Calculated properties

| Crystal | Symmetry | Case | Method | Remark | Result |
|---|---|---|---|---|---|
| Al-Ta co-doped Pbcn Hf₀.₅Zr₀.₅O₂ (6.25 cat.% Al, 6.25 cat.% Ta) | - | in-plane lattice fixed to the polar phase's (001) plane at -2% biaxial strain, most stable orientation of this phase, one Hf₁₄Zr₁₄Al₂Ta₂O₆₄ special quasirandom structure | HSE06 on r²SCAN+rVV10 geometries | not checked against measurements | energy relative to the polar orthorhombic Pca2_1 film -50.8 meV per formula unit |
| tungsten (110) (clean starting surface, added hydrogen coverage 1.2 nm⁻²) | - | recoil ejection of WH from the surface, WH kicked as a unit along the outward surface normal, shared ligands included, 10 W-W and 2 H-W surface bonds, W 1.10 Å below the topmost atom, 0.85 nm² supercell, T = 0 K, one 10.74 eV recoil trajectory, fragment taken as the kicked atoms with whatever ligands clung to them, less any lost | r²SCAN molecular dynamics | - | force pulling the departing fragment back at t = 16.19 fs 3.42 eV/Å; force pulling the departing fragment back at t = 33.79 fs 3.56 eV/Å; force pulling the departing fragment back at t = 51.39 fs 3.46 eV/Å; force pulling the departing fragment back at t = 73.39 fs 3.51 eV/Å; force pulling the departing fragment back at t = 99.39 fs 2.01 eV/Å; force pulling the departing fragment back at t = 131.92 fs 1.25 eV/Å |
| interstitial B at the coincidence interface of tetragonal MoSi2(110) with Ru(0001) | - | one solute atom per 1.24 nm², matched at 7:19 surface cells, rotated by 4.2°, Ru strained by 1.6% and 1.3% | RPBE | the same calculation in r2SCAN missed its lab check; an idealized interface, with no sites tried inside the Ru; the conductor would break within itself first | change in Griffith work of interfacial separation per solute atom (Rice-Wang, negative if embrittling), solute on the ruthenium fracture surface -0.48 eV |
| α-cristobalite SiO₂(101) surface with 4.9 single silanol groups/nm² | - | reaction O-SiH2(NHtBu)* + N2O → O-SiH(NHtBu)(OH)* + N2 (oxidant's insertion; following O-H* + SiH2(NHtBu)2 → O-SiH2(NHtBu)* + tBuNH2; the grafted Si is bonded to one O of the surface), periodic cell with a 1.63 nm² cross section | RPBE//r²SCAN+rVV10 | not checked against measurements; a lower path may exist | forward barrier from the adsorbed state 1.96 eV; transition state energy ETS referenced to the non-interacting reactants 2.15 eV; reverse barrier height measured from the adsorbed product state 5.69 eV; overall Ea (max. rise from any state to a later state, incl. desorption) 2.15 eV |
| interstitial nitrogen impurity just beneath the (101̄0) face of ruthenium | - | nitrogen overlayer of 4.3 atoms/nm² (3 per cell), most loosely bound atom at its most stable interstitial site 2.15–4.3 Å deep, others left adsorbed | r²SCAN+rVV10 on rescaled rev-vdW-DF2 geometries | the same calculation in rev-vdW-DF2 missed its lab check on pure metals | energy difference ΔE with respect to N at the surface adsorption site 2.49 eV |
| clean (110) surface of InP | - | etch step *InCl + HCl(g) → *InCl-Cl + H (on 1 P), where Cl is shared with In (HCl splitting its H-Cl bond; once the site has reacted with 1 HCl), lateral cell area of 1.47 nm² | RPBE//r²SCAN+rVV10 | not checked against measurements; the product is barely a minimum | reaction energy from the separated reactants to the product -0.41 eV |
| reaction Mo(PF3)* → Mo* + PF3* on Mo/Si-terminated tetragonal MoSi2(110) | - | - | optB88-vdW//rev-vdW-DF2 | the same calculation in rev-vdW-DF2 missed its lab check; a ligand is bound by another atom than usual; the saddle has no imaginary mode on a rigid slab | barrier height from the adsorbed reactant to the transition state 0.18 eV |
| MoP | P6̄m2 | Au at the P position, rich limits from the elemental reference phases or the onset of spontaneous vacancy formation, neglecting secondary compound phases | optB86b-vdW on r²SCAN geometries | not checked against measurements | dissolution energy of Au from bulk Au (Mo-rich) 2.05 eV; dissolution energy of Au from bulk Au (P-rich) 3.42 eV |
| HF₂⁻-induced splitting of SiF₃-OSiH₃ (SiO₂ model cluster) at its Si–O bond under aqueous conditions | - | extra explicit waters: 4, etchant: 1 M, mechanism: associative, path: alternative to the lowest found | PBE0-D3(BJ)/SMD//B3LYP-D4 | this method missed its lab check | largest free energy barrier at 25 °C measured from the reactants or any preceding minimum 31.2 kJ/mol |
| third transition state in the aqueous cleavage of the Sn-O bond of Sn(CH3)(OH)2-OSn(OH)2CH3 (a cluster model of a tin-oxo resist) by HF2⁻ with NH4⁺ | - | 3 further explicit waters, etchant at 1 mol/L, its parts already together, a path on which the metal first binds the new group; at this point: 2 H transfers | ωB97M-V/SMD//B3LYP-D4 | - | Wiberg bond order (WBO) of the tin–oxygen bond to the leaving group 0.47 |
| rutile GeO₂ | P4₂/mnm | pair made of N at the O position and As at the Ge position, charge +1, spin 1/2, about Cs symmetry, nucleus: N with 1 As at 1.88 Å and 2 Ge at 1.93 to 1.97 Å, part of the defect and with the most spin | r²SCAN on HSE06 geometries | - | e²Qq/h (¹⁴N) 3.03 MHz; atomic spin population (Voronoi partitioning) 0.863 electrons |
| amorphous In-Zn oxide (In:Zn = 2:1) | - | Zn atom (neighbours O at 1.91, 2.03 and 2.05 Å; H at 1.67 Å; nearest metal Zn at 2.84 Å; 1.67 Å from the defect) at interstitial H (charge -1; as H on metal; nearest metals Zn at 1.7 Å, In at 2.1 Å, In at 3.0 Å, Zn at 3.3 Å and In at 3.9 Å) | HSE06 ΔSCF on r²SCAN geometries | not checked against measurements; a learned potential made the glass; usually not the lowest form at this charge; without the cell's charged background, about 0.2 eV higher per unit of positive charge | Zn 2p binding energy relative to the average for zinc in the defect-free film -0.06 eV |
| H₃O⁺-mediated Si–N bond hydrolysis in SiF₃–NHBH₂ (SiBN cluster model) in aqueous solution | - | plus 3 explicit H2O, etchant conc. 1 M, proceeding associatively | r²SCAN-D4/SMD//B3LYP-D4 | this method missed its lab check; probably too high, as the hydronium must stay beside the bond | free energy of the pre-reaction complex with respect to the isolated reactants at 25 °C 33.9 kJ/mol; ΔG_TS1 relative to the sum of the isolated reactants (Si–O bond making, T = 25 °C) 51.1 kJ/mol; relative Gibbs energy of intermediate 1 (adduct, 25 °C, separated reactants = 0) 50.9 kJ/mol; G_rel(TS2) at 25 °C (Si–O bond making, isolated reactants = 0) 89.0 kJ/mol; Gibbs energy ΔG of the 2nd intermediate (addition complex) relative to the infinitely separated reactants at 25 °C 72.5 kJ/mol; Gibbs free energy of TS3 (H transfer) relative to the separated reactants at 25 °C 71.2 kJ/mol |
| uncovered (110) face of molybdenum | - | gain peak (mostly the symmetric C-H stretch of CH2 bonded to C and Ru) in the infrared difference spectrum (after less before, reacting groups only, field normal to the surface, 20 cm-1 line width) of the step Ru(dmbd)(CO)3 → Ru(dmbd)(CO)2* + CO* (dmbd = 2,3-dimethylbutadiene), lateral cell size 1.1 nm² | r²SCAN+rVV10 | not checked against measurements; the product may have lower forms | IR intensity increase ΔI per cell, as one line of the same peak height 4.9 km/mol |
| TiN | Fm3̄m | close-packed A-type ledge, whose riser is a square microfacet, on the (111) face (titanium termination), step one layer high on vicinal (335) (terraces 9.5 Å), unreconstructed, termination second lowest in PBEsol energy at midway chemical potentials, lowest-coordinated atom Ti with 3 neighbours, 0.33 more N atoms per period than bulk and terraces | DFT-PBEsol | such dipoles came out smaller than the few measured ones | electric dipole moment of one repeat length of step (positive for work function change ΔΦ < 0) 0.455 D |
| zinc-blende GaAs | F-43m | B on Ga's site next to Ga on As's site, charge -1, spin 1/2, about Cs symmetry, nucleus: As with 4 Ga at 2.46 Å, 8.01 Å from the atom with the most spin, mean of 2 alike | PBEsol on HSE06 geometries | - | atomic spin population (Voronoi partitioning) 0.023 electrons |
| the reaction Ir(C2H4)2(acac)* + O* → Ir(CH3C(O)CC(CH3)O)(C2H4)2* + OH* on Ir(111) precovered with 7.4 O per nm² | - | 1.61 nm² cell, acac: acetylacetonate | optB88-vdW//rev-vdW-DF2 | the same calculation in rev-vdW-DF2 missed its lab check on clean surfaces' barriers | activation energy relative to the separately adsorbed reactants 1.39 eV |
| second intermediate in the aqueous cleavage of the Si-N bond of Si(NHSiH3)2(OH)-NHSiH3 (a cluster model of silicon nitride) by HF with HCl | - | 3 further explicit waters, etchant at 1 mol/L, its parts already together, associative path; at this point: adduct | B3LYP-D4/C-PCM | - | angle subtended at the central atom by the added group and the leaving group 176 degrees |
| an As vacancy with added O near the interface of Al2O3 on Ga-terminated GaAs(001) | - | 1.7 Å into the GaAs from interface 1, the upper cation-terminated (001) face of GaAs against Al2O3 | DFT-r2SCAN | one site in one model; includes a wider rearrangement of the stack; not checked against measurements | detachment energy of oxygen as a free atom, with the charge state staying at -1 5.90 eV |
| HfSiO4 | I41/amd | Sc on Hf's site, charge +1, spin 1, about C1 symmetry, nucleus: O with 1 Si at 1.67 Å, 1 Hf at 2.15 Å and 1 Sc at 2.77 Å, 2.87 Å from the atom with the most spin | DFT-HSE06 | a lower, rearranged state exists | p contribution to the site's PAW-sphere spin magnetisation 0.543 electrons |
| one Si atom on free-standing graphene with a six-atom hole (one ring) whose 6 rim atoms each carry one F | - | - | rev-vdW-DF2 on r²SCAN+rVV10 geometries | r2SCAN+rVV10 missed the one such barrier measured; partly strain, at r2SCAN+rVV10's lattice constant | energy at the permeation saddle point (free-atom limit taken as zero) -1.19 eV; TS energy for passing through the layer relative to the pristine-layer adatom -0.51 eV |
| monoclinic ZrO₂ | P2₁/c | pair made of an O interstitial and Si at the Zr position, charge -2, at a 3-fold site of O, C1 symmetry, local vibrational mode: the highest of 3, mainly a stretch of O-Si | DFT-r2SCAN | - | mode kinetic energy fraction on O at 1.63 Å from the defect's Si 0.65; fraction of the mode's kinetic energy localized on the defect's Si atom 0.18; mode kinetic energy fraction on O at 1.67 Å from the defect's Si 0.13 |
| w-AlN | - | Os at the Al position, spin magnetic moments of 2 and 1 μB in charge states +3 and +2, respectively | HISS | such values missed their lab check | vertical photoluminescence energy for electron capture at charge +3 5.08 eV; Franck-Condon photoionization energy for electron release from charge +2 6.62 eV; Franck-Condon photoionization energy for hole release from charge +3 1.54 eV |
| gaseous SiH2(OEt) | - | name: ethoxodihydridosilicon | binary-encounter-Bethe (BEB) theory on G0W0 levels//ωB97X-D3(BJ) | not checked against measurements | total electron ionization cross section at 10 eV 0.236 Å²; total electron ionization cross section at 12 eV 0.545 Å²; total electron ionization cross section at 15 eV 1.65 Å²; total electron ionization cross section at 20 eV 4.23 Å²; total electron ionization cross section at 30 eV 8.00 Å²; total electron ionization cross section at 50 eV 11.0 Å² |
| amorphous 1:3:6 indium-gallium-zinc oxide | - | Zn atom (bonded to 4 O; 2.90 Å from the defect) at interstitial H (charge -1; as H on metal; nearest metals Zn at 1.7 Å, Ga at 1.7 Å, Zn at 2.5 Å, Zn at 2.9 Å and Zn at 3.1 Å) | DFT-r2SCAN | such values missed their lab check; a learned potential made the glass; usually not the lowest form at this charge | C_Q (e²qQ/h) of ⁶⁷Zn 22.7 MHz; asymmetry ηQ of the quadrupole coupling tensor 0.73 |
| amorphous 1:4:1 indium-gallium-zinc oxide | - | In atom (bonded to 6 O; 3.41 Å from the defect) at an O vacancy holding one H (charge +1; as H on metal; the missing O was bonded to 1 In and 2 Ga; nearest metals Ga at 2.0 Å, In at 2.1 Å, Ga at 2.2 Å, Ga at 3.1 Å and In at 3.6 Å) | DFT-r2SCAN | not checked against measurements; a learned potential made the glass; without the cell's charged background, about 0.2 eV higher per unit of positive charge; with the core hole its sign may differ | initial-state contribution to the In 1s binding energy shift from the average over In atoms in the defect-free film -0.27 eV; In 1s binding energy shift in the initial-state approximation, relative to the same atom without the defect -0.16 eV |
| the aqueous cleavage of the Si-O bond of SiF3-OHf(OH)3 (a cluster model of a silicate of Hf) by F⁻ | - | 3 further explicit waters, etchant at 1 mol/L, associative path | PBE0-D3(BJ)/SMD//B3LYP-D4 | this method missed its lab check; includes the metal's uptake of water; the metal may hold too few waters; forms with a further bridge, which can be much lower, were left out | ΔG(separated reactants → adduct IM3) at 25 °C -41.8 kJ/mol; ΔG‡ of TS4 (Si–O bond scission) measured from the separated reactants at 25 °C -5.3 kJ/mol; Gibbs free energy change from the separated reactants to the product complex at 25 °C -28.4 kJ/mol |
| 8-formula-unit BaTiO₃ perovskite supercell with 1 Nd substituted for Ba and 1 Al for Ti | - | 1 SQS cell, unstressed, sp. gr. R3m, apc ≤ bpc ≤ cpc, monodomain, 0 K, const. strain | DFT-PBEsol | the same calculation in r2SCAN+rVV10 missed its lab check; the cell is polar, so this may be a frozen ferroelectric's response | lowest principal static dielectric constant 55.1; middle principal value of the diagonalised static permittivity tensor 124; largest principal component of the total (electronic + ionic) static dielectric tensor 124 |
| zircon-type ZrSiO₄ | - | pair made of H in an interstitial position and H in an interstitial position, charge -1, spin 1/2, about C1 symmetry, nucleus: Zr with 8 O at 2.19 to 2.33 Å and 1 H at 2.31 Å, with the most spin | DD-PBE0 on HSE06 geometries | this charge is never the stable one | atomic spin population (Voronoi partitioning) 0.595 electrons |
| amorphous indium gallium oxide with an atomic In:Ga ratio of 1:5 | - | O atom (bonded to 3 Ga; 3.66 Å from the defect) at interstitial H (charge -1; as a hydroxyl; nearest metals Ga at 2.4 Å, In at 2.6 Å, Ga at 2.7 Å, Ga at 2.9 Å and Ga at 2.9 Å) | DFT-r2SCAN | such values missed their lab check; a learned potential made the glass; metals trap two of the electrons, and in HSE06 such forms are almost never as stable as charge +1 | oxygen-17 quadrupolar coupling C_Q 4.47 MHz; asymmetry ηQ of the quadrupole coupling tensor 0.41 |
| amorphous gallium zinc oxide with an atomic Ga:Zn ratio of 5:1 | - | O atom (bonded to 2 Ga; 2.50 Å from the defect) at an O vacancy holding one H (charge -1; as H on metal; the missing O was bonded to 3 Ga; nearest metals Ga at 1.8 Å, Ga at 1.8 Å, Ga at 1.9 Å, Zn at 3.6 Å and Ga at 3.6 Å) | HSE06 on r²SCAN geometries | such values missed their lab check; a learned potential made the glass; metals trap two of the electrons | oxygen-17 quadrupolar coupling C_Q -5.51 MHz |
| polar o-phase (Pca21) ZrO₂ (100) film with 6 layers of metal ions and vacuum on both sides | - | polar axis ∥ c, uncapped, 1×2 cell, Zr-site Mg doping in the surface cation plane, 1 Mg and 1 O vacancy per 51 Å² | r²SCAN+rVV10 | not checked against measurements; the doped film is only metastable | average bond-vector distortion on doping, cation layer 1 counted from the dopant side 0.55 angstrom; average bond-vector distortion on doping, cation layer 2 counted from the dopant side 0.13 angstrom; average bond-vector distortion on doping, cation layer 3 counted from the dopant side 0.04 angstrom; average bond-vector distortion on doping, cation layer 4 counted from the dopant side 0.01 angstrom; average bond-vector distortion on doping, cation layer 5 counted from the dopant side 0.01 angstrom; average bond-vector distortion on doping, cation layer 6 counted from the dopant side 0.01 angstrom |